DFT results

LDA (CP2K, on a learned potential's structure, mesh ang: 28, transmission mesh ang: 130) run on Σ17(530) GB in Mo with O occupying interstitial position 1 finished: specific resistance = 0.953 fΩ m²